First-principles data

Formula & Space group & Case & Theory & Result \\
\hline
Sr4HfTi3O11 & Pm & - & DFT-PBEsol & density of states within about 0.4 eV of the Fermi level 0.290 states/eV per atom; spin polarisation near the Fermi level 13.95 %; largest spin moment on one atom 0.308 μB; energy of mixing from Sr4Ti4O11 and Sr4Hf4O11 in the Pmm2 structure 5.514 meV/atom \\
In$_{5}$P$_{2}$AsSb$_{2}$ & I$\bar{4}$m2 & Sn at the In position (SnIn) (next to 2 P and 2 Sb), 1 out of 25 & SOGGA11 & calculated gap between filled and empty levels 0.000 eV \\